First-principles data

| crystal | case | method | remark | result |
|---|---|---|---|---|
| β-Si3N4(0001) surface terminated with 6.0 OH and 6.0 NH per nm² | band of the Si-O stretch of OH bonded to Si (4 modes per cell) at the reacting site before the step O-H* + Hf(NMe2)4 → O-Hf(NMe2)3* + HNMe2, computational cell 1.5 nm² in area | rev-vdW-DF2 | - | mean bond length ⟨r⟩ of the stretching bonds 1.646 Å |
| α-cristobalite SiO2(101) with a single-silanol density of 4.9 nm⁻² | band of the antisymmetric In-C stretch of CH3 bonded to In (mixed with the bend of OH bonded to In and Si; one mode per cell) at the reacting site after the step O-SiMe3* + InMe3 → O-InMe2* + SiMe4 (earlier: SiMe3(NMe2) binds at O-H and loses NMe2 as HNMe2), computational cell 1.6 nm² in area | r²SCAN+rVV10 | the product may have lower forms | mean bond length ⟨r⟩ of the stretching bonds 2.138 Å; Cartesian force constant of the bonded pair projected onto the bond axis 10.5 eV/Å² |
| uncovered (111) face of iridium | band of the C-C stretch of CH bonded to two C and Ru (mixed with the C-C stretch of CH2 bonded to two C; bend of CH bonded to two C and Ru; the higher in wavenumber of 2 such; 2 modes per cell) at the reacting site after the step Ru(EtCp)2 → C14H17Ru* + H* (Ru(EtCp)2 dissociates at a C-H bond of an ethyl's CH3), computational cell 1.0 nm² in area | PBEsol | the product may have lower forms | mean bond length ⟨r⟩ of the stretching bonds 1.432 Å |
| uncovered (111) face of rhodium | band of the symmetric Rh-Ti stretch of Ti bonded to two Cl and four Rh (mixed with the symmetric Ti-Cl stretch of Cl bonded to Rh and Ti; one mode per cell) at the reacting site after the step TiCl3* → TiCl2* + Cl* (earlier: TiCl4 dissociates at its bond to Cl), computational cell 1.0 nm² in area | rev-vdW-DF2 | the product may have lower forms | mean bond length ⟨r⟩ of the stretching bonds 2.353 Å |
| uncovered (110) face of molybdenum | band of the C-H stretch of CH3 bonded to two Mo and Pt (the 2nd highest in wavenumber of 3 such; one mode per cell) at the reacting site after the step Pt(MeCp)Me3 → Pt(MeCp)Me2* + Me*, computational cell 1.1 nm² in area | PBEsol | other bonds also changed, which the equation doesn't show; the product may have lower forms | mean bond length ⟨r⟩ of the stretching bonds 1.129 Å |
| bare Ru(0001) | band of the symmetric W-F stretch of F bonded to W (one mode per cell) at the reacting site before the step WF4* → WF3* + F* (earlier: WF6 dissociates at its bond to F, then the fragment gives F to the face), 1.0 nm² cell | r²SCAN+rVV10 | - | mean bond length ⟨r⟩ of the stretching bonds 1.847 Å; Cartesian force constant of the bonded pair projected onto the bond axis 27.5 eV/Å² |
| amorphous InGaZnO4 with a surface OH density of 6.9 nm⁻² | band of the antisymmetric N-C stretch of CH3 bonded to N (mixed with the rock of CH3 bonded to N; one mode per cell) at the reacting site before the step O-H* + O-SiMe2(NMe2)* → (O)2SiMe2* + HNMe2 (earlier: SiMe2(NMe2)2 binds at O-H and loses NMe2 as HNMe2), computational cell 1.2 nm² in area | rev-vdW-DF2 | one small patch, and a learned potential made the glass | mean bond length ⟨r⟩ of the stretching bonds 1.472 Å |
| hydroxylated monoclinic HfO2(-111) slab carrying 2.3 bridging and 2.3 terminal OH groups per square nanometer | band of the symmetric Hf-O stretch of OH bonded to two Hf (one mode per cell) at the reacting site after the step O-H* + MoOCl4 → O-MoOCl3* + HCl, computational cell 1.3 nm² in area | r²SCAN+rVV10 | other bonds also changed, which the equation doesn't show; the product may have lower forms | mean bond length ⟨r⟩ of the stretching bonds 2.122 Å; Cartesian force constant of the bonded pair projected onto the bond axis 6.1 eV/Å² |
| hydroxylated α-Al2O3(0001), with 15.3 bridging OH per nm² | band of the Hf-O stretch of O bonded to two Al and Hf (mixed with the Al-O stretch of O bonded to two Al and Hf; one mode per cell) at the reacting site before the step O-H* + O-HfCl3* → (O)2HfCl2* + HCl (earlier: HfCl4 binds at O-H and loses Cl as HCl), 1.4 nm² cell | PBEsol | - | mean bond length ⟨r⟩ of the stretching bonds 1.979 Å |
| uncovered (111) face of aluminum | band of the symmetric C-H stretch of CH3 bonded to N (mixed with the antisymmetric C-H stretch of CH3 bonded to N; 8 modes per cell) at the reacting site after the step Hf(NMe2)4 → Hf(NMe2)3* + NMe2*, computational cell 1.1 nm² in area | r²SCAN+rVV10 | the product may have lower forms | mean bond length ⟨r⟩ of the stretching bonds 1.101 Å; Cartesian force constant of the bonded pair projected onto the bond axis 27.3 eV/Å² |
| otherwise H-terminated Si(001)-2×1 | band of the Si-Cl stretch of Cl bonded to Si (mixed with the motion of the slab's own bonds; rock of SiH3 bonded to Si; one mode per cell) at the reacting site after the step SiH3Cl(g) → SiH3* + Cl* (at the two atoms of one dimer (bare Si and bare Si)), computational cell 2.4 nm² in area | rev-vdW-DF2 | the product may have lower forms | mean bond length ⟨r⟩ of the stretching bonds 2.107 Å |